Computed values

[r2SCAN] CaPtAl [#129], substitutional Hf on the Ca site (Hf_{Ca}), sublattice concentration 1/8: substitution energy = 0.75 eV
[PET-OMat-S (machine-learned potential)] InAl3As3Sb [P3m1]: lowest optical-branch frequency at the BZ center (negative for an imaginary mode) = 41.34 cm^-1
[r2SCAN] Mg₃Ge₂ [#127]: electronic DOS in a window of about ±0.4 eV centered on the Fermi energy = 0.269 states/eV per atom
[HSE06] RuCo3CuAl3 [P4mm], Ga substituting for Al (next to 8 Al, 4 Co, 1 Cu and 1 Ru), 1 in 12: electronic DOS in a window of about ±0.4 eV centered on the Fermi energy = 0.307 states/eV per atom, spin polarisation in the vicinity of the Fermi level = -17.26 %, net spin magnetic moment per cell = 18.33 μB, maximum local spin moment = 2.170 μB
[PBEsol] MgSnPAs [I212121]: theoretical largest energy gap near the Fermi level = 0.863 eV, theoretical HOMO-LUMO energy gap ΔE_HL = 0.863 eV
[PET-OMat-S (machine-learned potential)] CsCaMnCl₆ [#5] (remark: without LO-TO splitting): highest optical phonon frequency at Γ = 327 cm^-1
[SevenNet-l3i5 (machine-learned potential)] wolframite-type ScNbO₄, substitutional Zn on the Sc site (Zn_{Sc}), sublattice concentration 1/8: substitution energy = 6.44 eV
[PBEsol] Ni₂Ag₂In₅Bi(112̄0) surface [#156], 9.0 Å thick film: E_surf = 0.61 J/m2
[PBEsol] LiCdInSe₃(0 1 0) surface [#8], 6.3 Å thick film: E_surf = 0.41 J/m2
[r²SCAN+rVV10] Ni₉Sn₂Sb [#123], substitutional Pt on the Ni site (Pt_{Ni}) (site 4 of 4), sublattice concentration 1/36: electronic DOS in a window of about ±0.4 eV centered on the Fermi energy = 0.597 states/eV per atom
[r2SCAN] Rb2BaSn2Se4 [C2/m], P substituting for Se (6-fold site), 1 in 12: substitution energy = 1.95 eV
[r²SCAN+rVV10] Rb2ThCl2I4 [C2/m], neutral I vacancy, 36-atom cell: net spin magnetic moment per cell = 1 μB, maximum local spin moment = 0.345 μB
[PBEsol] Mg₂C(1 1 1) surface [#225], 18.8 Å thick film: CBM depth below vacuum = 2.16 eV
[r2SCAN] CoPt3 [Pmmm], Zn substituting for Pt (next to 4 Co and 8 Pt), 8.33% Zn: electronic DOS in a window of about ±0.4 eV centered on the Fermi energy = 0.860 states/eV per atom, spin polarisation in the vicinity of the Fermi level = -33.93 %, net spin magnetic moment per cell = 11.78 μB, maximum local spin moment = 2.248 μB
[HSE06] MgMnTeSe [Pmm2]: net magnetization = 1.25 μ_B/atom
[PBEsol] Mg₂GeO₄(1 1 0) surface [#55], 8.9 Å thick film: E_surf = 1.76 J/m2